DFT results

Task: estimate the DD-PBE0 on HSE06 geometries result for the V_Ga-V_As complex in AsGa (charge +1, spin 1/2, about Cs symmetry, nucleus: As with 4 Ga at 2.45 to 2.47 Å, 4.08 Å from the atom with the most spin, mean of 2 alike) (remark: sensitive to the k-mesh).
Answer: CQ(⁷⁵As) 14.9 MHz and Voronoi atomic spin population ρ 0.044 electrons